DFT results

Fe2AlB2 (Cmmm) by HSE06 → lowest ω$_{opt}$(Γ) (< 0 if imaginary) 228.5 1/cm